DFT results

| compound | case | method | remark | core-level S 2p3/2 binding-energy shift (relative to S bonded to H and C in gaseous BuSH, after adding the adsorbate-free surface's work function) [eV] |
|---|---|---|---|---|
| clean (110) surface of tungsten | S atom (bonded to H and C, and to 2 W of the surface) of intact adsorbed BuSH, areal coverage of 0.88 per square nanometer | PBEsol ΔSCF on r2SCAN+rVV10 geometries | not checked against measurements; at best metastable, as a reacted form is lower | -0.10 |